Formula, Symmetry, Case, Functional, Remark, Result
α-cristobalite SiO2(101) surface with 4.9 single silanol groups per nm², -, "C atom (in CH3Cl3Ta; bonded to 3 H and Ta) of the adsorbed product of the step O-TaCl4* + AlMe3 → O-TaMeCl3* + AlMe2Cl (earlier: TaCl5 binds at O-H and loses Cl as HCl), adsorbed at an areal density of 0.61/nm²", r²SCAN on r²SCAN+rVV10 geometries, the product may have lower forms, "net Bader charge of the carbon atom in the ground state -0.48 e; net Bader charge of the core-ionized carbon atom, core-hole charge included -1.26 e; extra electrons in the adsorbate's Bader volumes with the core hole relative to the ground state (overestimate of charge transfer) 0.16"
*SiH3CH3 → *SiH2CH3 + *H on C54-TiSi2(111) (Si-terminated), -, -, RPBE//rev-vdW-DF2, "only an estimate, as no saddle converged", E_TS − E(gas-phase reactant) 0.29 eV
Co(PF3)2 adsorbed on Co/Si-terminated CoSi(100), -, -, optB88-vdW//rev-vdW-DF2, "the same calculation in rev-vdW-DF2 missed its lab check; a bond is so stretched that an adsorbate may be little more than its pieces; some starts fell apart, so it may be short-lived", "E_form using solid Co and HF, PH3 and H2 gases as references -5.66 eV"
the gas-phase ligand exchange Pt(CH3)3Cp + AlH3 → PtH(CH3)2Cp + AlH2(CH3), -, -, ωB97M-V//ωB97X-D3(BJ), not checked against measurements, heat of reaction ΔH at 298 K -60.1 kJ/mol; molar Gibbs energy change on reaction at 100 °C and a pressure of 1 bar -68.2 kJ/mol; molar Gibbs energy change on reaction at 200 °C and a pressure of 1 bar -70.4 kJ/mol; molar Gibbs energy change on reaction at 300 °C and a pressure of 1 bar -72.6 kJ/mol; molar Gibbs energy change on reaction at 400 °C and a pressure of 1 bar -74.9 kJ/mol
interstitial O in amorphous Ga-Zn-O with an Ga/Zn atomic ratio of 1/1, -, "at a site where it rests at charge 0 as a peroxide ion, with O bonded to Ga at 1.94 Å, Zn at 2.05 Å, Zn at 2.06 Å, and O bonded to Zn at 1.95 Å, Zn at 2.33 Å, Zn at 2.41 Å, Fermi level at the conduction band minimum, against ½O2", HSE06, "a learned potential made the glass; not checked against measurements, and a related check on crystals missed; one site in one model", formation energy of the defect in the 0 charge state 1.08 eV; formation energy of the defect in the -2 charge state -1.53 eV
the gas-phase dissociative electron attachment e⁻ + SO(OH)2 → SO2(OH) + H⁻, -, parent molecule: sulfurous acid, CCSD(T)//ωB97X-D3(BJ), not checked against measurements, thermochemical threshold at 0 K 3.01 eV
"near-interfacial V_O in an amorphous HfO2/In3GaZn2O8 bilayer, both layers amorphous", -, "2.9 Å from interface 1 in a-In3GaZn2O8, coordinated by 2 Ga and 2 In", HSE06, one site in one model; a charge may be bound only by the small cell; this method missed its lab check, "isotropic hyperfine coupling constant A_iso of the 115In nucleus with the most spin density, charge state +1 4040.0 MHz"
Ge in place of one Si atom in the top plane of the Si-terminated ZrSi2(021) surface, -, axes c < a < b, rev-vdW-DF2, this method missed its lab check on pure metals, energy to replace one silicon atom with germanium using the elemental solids as reservoirs -0.30 eV; segregation energy relative to the equivalent site 5.6 Å below the surface (negative if this site is favored) -0.45 eV
a-Ga2O3, -, "Ga atom (bonded to 5 O at 1.92 to 1.99 Å) (the higher in coupling of 2 such), no defects, quench #2", HSE06 on r²SCAN geometries, such values missed their lab check; a learned potential made the glass, ⁷¹Ga quadrupole coupling C_Q (eQV_zz/h) -13.5 MHz
cubic AlAs, -, "Sb incorporated on the As sublattice, uncharged", r2SCAN, -, distance between Sb and its 4 nearest Al neighbours 2.61 Å; stretching force constant between antimony and each of its 4 nearest aluminum atoms 6.4 eV/Å²
H2_ads on iridium (211), -, -, rev-vdW-DF2, "this method missed its lab check on binding energies; some starts fell apart, so it may be short-lived", free energy of adsorption with harmonic vibrational contributions at 200 °C and 10 Pa 0.64 eV; free energy of adsorption with harmonic vibrational contributions at 300 °C and 10 Pa 0.78 eV; free energy of adsorption with harmonic vibrational contributions at 400 °C and 10 Pa 0.91 eV
Cu2O(100) with 5.6 bridging OH per nm² (a model of copper's native oxide), -, "reaction O-H* + Ru(tmm)(CO)3 → O-Ru(CO)3(tmm·H)* (Ru(tmm)(CO)3 = tricarbonyl(trimethylenemethane)ruthenium) at a full inhibitor layer of acetic acid (bound by AcOH + OH* → C2H3O2* + H2O; 5.6 per nm²), less one molecule per cell,, 1.43 nm² cell", optB88-vdW//r²SCAN+rVV10, not checked against measurements; other bonds change too, "E_TS − E(separated reactants) 1.20 eV; E_TS − E_IS, with the adsorbed state as initial state (IS) 2.06 eV; inhibitor-induced shift in transition-state energy (inhibited minus uninhibited surface, each at its best site) 1.03 eV; energy of the adsorbed products relative to the separated reactants 0.73 eV"
diamond cubic Si, "Fd-3m, cubic", "pair made of a substitutional Sb impurity and a substitutional C impurity, charge state -1", r2SCAN, such values missed their lab check; one k-point can split like atoms by about 0.3 eV; the frozen core may make Si's shifts 10 to 20% too large, "initial-state chemical shift of the silicon 2p binding energy for one atom 2.4 Å from the centre of the defect, referenced to the perfect lattice 0.03 eV; Si 2p binding-energy shift from the defect-free crystal in the initial-state approximation (average of 2 atoms 2.5 Å from the defect center) 0.00 eV; initial-state chemical shift of the silicon 2p binding energy for one atom 3.4 Å from the centre of the defect, referenced to the perfect lattice -0.13 eV; Si 2p binding-energy shift from the defect-free crystal in the initial-state approximation (average of 2 atoms 3.5 Å from the defect center) -0.19 eV; initial-state chemical shift of the silicon 2p binding energy for one atom 3.7 Å from the centre of the defect, referenced to the perfect lattice -0.17 eV; Si 2p binding-energy shift from the defect-free crystal in the initial-state approximation (average of 4 atoms 3.8 Å from the defect center) -0.18 eV"
chlorine-passivated silicon (001) surface with 2×1 periodicity, -, "neutral Bi atom on Si's site, lateral cell area of 2.36 nm²", rev-vdW-DF2//r²SCAN+rVV10, r2SCAN+rVV10 missed its lab check, "E_seg(9→6), negative = favourable 0.00 eV; segregation energy from the ninth atomic layer to the top atomic layer, with that site's Cl gone to the gas as ½ Cl2 (negative if favourable) -0.22 eV"
surface reaction SiBr* + H* → HBr* + Si* on the Si-terminated Mo3Si(110) surface, -, -, RPBE//rev-vdW-DF2, not checked against measurements, "surface reaction energy ΔE, each adsorbate in its own cell 0.88 eV"
In-Ga-O in the amorphous phase (In:Ga at. ratio 1:2), -, "In atom (bonded to 6 O; 2.70 Å from the defect) at an O vacancy holding two H (charge +2; as one H on metal and a hydroxyl; the missing O was bonded to 1 In and 2 Ga; nearest metals Ga at 1.8 Å, In at 2.1 Å, Ga at 2.2 Å, In at 3.3 Å and Ga at 3.6 Å)", r2SCAN, "not checked against measurements; a learned potential made the glass; the structure isn't a minimum in HSE06; without the cell's charged background, about 0.2 eV higher per unit of positive charge; with the core hole its sign may differ", "initial-state ΔBE(In 1s) vs. the In mean in the defect-free film -0.38 eV; In 1s binding energy shift in the initial-state approximation, relative to the same atom without the defect 0.12 eV"
RuCl(CO)2_ads on ruthenium (0001), -, -, rev-vdW-DF2, this method missed its lab check, "formation energy relative to Ru(s), CH4(g), H2O(g), HCl(g) and H2(g) 1.56 eV"
one Zr atom on free-standing pristine monolayer 1H-MoTe2, -, -, rev-vdW-DF2 on r²SCAN+rVV10 geometries, not checked against measurements; the top is a crossing of two electronic states; assumes that the spin changes freely, barrier to cross the sheet from its most stable binding site 3.53 eV
TaBr2* → TaBr* + Br* on the Si-terminated TaSi2(10-12) surface, -, -, RPBE//rev-vdW-DF2, this method puts whole depositions too far uphill, "surface reaction energy ΔE, each adsorbate in its own cell -0.15 eV"
bare W(110), -, "reaction BuPO3H2 → C4H10O3P* + H* (by C-H scission; BuPO3H2 = butylphosphonic acid), 1.13 nm² cell", rev-vdW-DF2//r²SCAN+rVV10, not checked against measurements, "reaction energy before product desorption, relative to the separated reactants, with the surface annealed -2.17 eV"
bilayer of MoSSe (S-Mo-Se from the bottom) on MoSe2 sliding from AbA BaB to AbA CbC stacking, -, "stacking sequence read from the bottom up, capital letters denote anions, lattice-matched by strain", LDA, not checked against measurements; the LDA lacks long-range dispersion, interlayer binding energy for AbA BaB stacking 13.55 meV/Å^2
solid C16H48O2Si8 (SMILES C[Si](C)(C)O[Si]1(C)[Si](C)(C)[Si](C)(C)[Si](C)(O[Si](C)(C)C)[Si](C)(C)[Si]1(C)C), -, "molecular crystal, space group P21/c, 2 formula units per primitive cell", PBE0-D4//rev-vdW-DF2, the same calculation in rev-vdW-DF2 missed its lab check on differences between like compounds, magnitude of the static lattice energy (vibrations neglected) 118.0 kJ/mol; sublimation enthalpy at 298 K from the static energy with a −2RT correction 113.1 kJ/mol; DFT-D4 dispersion term in the electronic sublimation energy 144.3 kJ/mol
gaseous n-C3F7, -, name: heptafluoropropyl radical, ωB97X-D3(BJ), -, shortest carbon–fluorine bond length 1.318 Å; maximum bond length d_max(C–F) 1.347 Å; shortest C–C bond 1.521 Å; longest C–C bond 1.557 Å
amorphous Si3N4 with 4.3 NH2 and 4.3 NH per nm², -, "reaction [C2H3O2]* + Ti(NMe2)4 → NMe2* + [C2H3O2]Ti(NMe2)3 (Ti(NMe2)4 = tetrakis(dimethylamido)titanium) at a full inhibitor layer of acetic acid (bound by AcOH + NH2* → C2H3O2* + NH3; 4.3 per nm²), 1.16 nm² cell, gas at 10 Pa", transition-state theory on optB88-vdW//r²SCAN+rVV10, not checked against measurements; its edge-sharing tetrahedra may be unusually reactive; one patch of a glass that a learned potential made; the slab has a lower form; with estimated vibrations, "log10 of the net turnover frequency in s⁻¹ at 150 °C, neglecting competing reactions -28.4; log10 of the net turnover frequency in s⁻¹ at 250 °C, neglecting competing reactions -23.9; log10 of the net turnover frequency in s⁻¹ at 350 °C, neglecting competing reactions -20.8"
neutral Al atom interacting with a neutral Pd atom in vacuum, -, "lowest-energy state found, with respect to the isolated atoms", scalar-relativistic LDA, not checked against measurements, two-body interaction energy at 0.5 Å separation 1126.7 eV; two-body interaction energy at 0.6 Å separation 640.2 eV; two-body interaction energy at 0.7 Å separation 386.5 eV; two-body interaction energy at 0.8 Å separation 241.7 eV; two-body interaction energy at 0.9 Å separation 152.6 eV; two-body interaction energy at 1 Å separation 94.54 eV
amorphous InGaZnO4 cooled from the melt at 270 K/ps, -, "H atom (neighbours Ga at 1.63 Å (which has 3 O), In at 2.29 Å (4 O), In at 2.34 Å (5 O); nearest O at 2.64 and 2.65 Å) at an O vacancy holding one H (charge +1; as H on metal; the missing O was bonded to 2 In, 1 Ga and 1 Zn; nearest metals Ga at 1.8 Å, In at 2.2 Å, In at 2.3 Å, Zn at 2.4 Å and In at 3.6 Å)", r2SCAN, "such values missed their lab check, which had only other elements; a learned potential made the glass", C_Q (e²qQ/h) of ²H 0.058 MHz; quadrupole asymmetry parameter η 0.16
gaseous GeI3, -, name: triiodogermyl radical, binary-encounter-Bethe (BEB) theory on Hartree-Fock orbitals with an ωB97M-V threshold, not checked against measurements, total electron-impact ionization cross section at the peak 18.7 Å²; peak position of the electron-impact ionization cross section 54 eV
Al2Ca, "Fd-3m, cubic", interstitial Al, RPBE, the same calculation in r2SCAN missed its lab check on diffusion in compounds, "migration barrier E_m 0.09 eV; diffusion activation energy Q, E_f + E_m, stoichiometric composition at 300 °C 2.85 eV; E_m relative to the lowest metastable minimum on the path 0.02 eV"
"Hf0.5Zr0.5O2 in the tetragonal P42/nmc structure with Gd replacing 6.25% of the cations, charge-balanced by vacancies on 1.56% of the O sites", -, "in-plane lattice fixed to the polar phase's (001) plane at +1% biaxial strain, most stable orientation of this phase, one Hf15Zr15Gd2O63 special quasirandom structure", LDA, "not checked against measurements; the tetragonal cell is distorted, and is tetragonal only on average", shortest pseudocubic lattice parameter 5.028 Å; middle pseudocubic lattice parameter 5.065 Å; pseudocubic long-axis length 5.265 Å
polar orthorhombic (Pca21) Hf0.5Zr0.5O2 with Al on 6.25% of the cation sites and compensating vacancies on 1.56% of the O sites, -, "stress-free, one quasi-random Hf15Zr15Al2O63 cell, single domain, axis 1 the long one and 3 along the polarization as counted from fluorite", HSE06, not checked against measurements, elastic modulus C11 301 GPa; elastic modulus C22 397 GPa; elastic modulus C33 404 GPa; elastic modulus C23 132 GPa; elastic modulus C13 86 GPa; elastic modulus C12 118 GPa
rutile TiO2 with 2 B for Ti and 1 O vacancy in 12 formula units, -, "lowest arrangement found, stress-free, space group P1", r²SCAN+rVV10, not checked against measurements; the rutile cell is partly reconstructed; the rutile cell can't hold a distortion that may lower it, O character of the VBM 0.98; Ti contribution to the conduction band minimum 0.94; O contribution to the conduction band minimum 0.06
substitutional nitrogen impurity (N_O) in amorphous In-Ga-Zn-O of composition In:Ga:Zn = 2:1:2, -, "site: O, original bond lengths: O–Zn 1.93 and 1.93 Å, O–In 2.16 and 2.22 Å", r2SCAN, "a learned potential made the glass; not checked against measurements, and a related check on crystals missed; one site in one model", reaction energy ΔE for V_O (charge 0) + ½N2 → filled site (charge -1) with E_F at the conduction band minimum (negative if favourable) 0.19 eV; reaction energy ΔE for V_O (charge +2) + ½N2 → filled site (charge -1) with E_F at the conduction band minimum (negative if favourable) 0.41 eV